Ge3Si3P4As2, substitutional sulfur impurity at the arsenic site (next to 2 Ge and 1 Si) in a sheet, 1 in 6 by DFT-PBEsol (remark: doubtful) => substitution energy 0.25 eV